- Ti₄Co₅Si₂As₂ [Cmm2]: r²SCAN total magnetic moment per atom 0.10 μ_B/atom
- ErMoGa₅ [P4/mmm]: r²SCAN (remark: 4f moments left out) total magnetic moment per atom 0.15 μ_B/atom
- Li₂CoF₄ [Imma]: r2SCAN+U total magnetic moment per atom 0.00 μ_B/atom
- TlBiSn₂S₆ [Pmn2₁]: r2SCAN+rVV10 total magnetic moment per atom 0.00 μ_B/atom
- BiNiSe [P213]: r²SCAN (remark: the magnetic order is undecided) total magnetic moment per atom 0.04 μ_B/atom
- Eu₂PH [R3̄m]: r²SCAN total magnetic moment per atom 3.50 μ_B/atom
- BaTh₂FeAs₆ [P2₁/m]: r²SCAN total magnetic moment per atom 0.00 μ_B/atom
- RbYSe2 [R-3m]: r2SCAN+rVV10 total magnetic moment per atom 0.00 μ_B/atom
- ScMoBe₄ [P6̄m2]: rev-vdW-DF2 total magnetic moment per atom 0.00 μ_B/atom
- trirutile-type Li₂MoF₆ [P4₂/mnm]: r2SCAN+U (remark: the magnetic order is undecided) total magnetic moment per atom 0.22 μ_B/atom
- RbLiBe₂As₂ [P3̄m1]: r²SCAN total magnetic moment per atom 0.00 μ_B/atom
- TlAgV₂O₆ [C2/c]: GGA-PBE total magnetic moment per atom 0.00 μ_B/atom
- Ba₂HfSnO₆ [Fm3̄m]: HSEsol total magnetic moment per atom 0.00 μ_B/atom
- RbAl(SeO4)2 [P-1]: r²SCAN total magnetic moment per atom 0.00 μ_B/atom
- Cs₂CuMoF₆ [Fm3̄m]: r2SCAN+U total magnetic moment per atom 0.00 μ_B/atom
- GeH₄ [P2₁2₁2₁]: r2SCAN+rVV10 total magnetic moment per atom 0.00 μ_B/atom
- NaMgFeF₆ [R3]: r2SCAN+U total magnetic moment per atom 0.00 μ_B/atom
- BiBO₃ [Cc]: r2SCAN+rVV10 total magnetic moment per atom 0.00 μ_B/atom
- Cs₂AgCuBr₅ [P4/mmm]: r2SCAN+rVV10 total magnetic moment per atom 0.00 μ_B/atom
- BeF₂ [I4/mcm]: r2SCAN+rVV10 total magnetic moment per atom 0.00 μ_B/atom
- CaB2O4 [P21/c]: HSE06 total magnetic moment per atom 0.00 μ_B/atom
- ZrVS₂ [P6₃/mmc]: r²SCAN total magnetic moment per atom 0.00 μ_B/atom
- KN5 [Cmcm]: r²SCAN total magnetic moment per atom 0.00 μ_B/atom
- NiInF₃ [Pm3̄m]: r2SCAN+U total magnetic moment per atom 0.00 μ_B/atom